crystal & space group & system & theory & enthalpy of solution of U substituting for Nb [eV] & ΔH_sol(U on Nb site) at saturation [eV] & misfit volume of substitutional uranium on the niobium sublattice [Å³] & binding energy E_bind of the U–vacancy pair (U on the Nb sublattice) [eV] \\
\hline
C40 NbSi2 & P6222 & dilute U solute & r²SCAN & 1.45 & 2.73 & 14.3 & 0.92 \\